Simulation summary

Q: What does DFT (PBE) give for a (110)-oriented surface of MoReS₂Te₂ (Imm2, no. 44) (15.0 Å film)?
A: The calculated bandgap energy is 0.00 eV.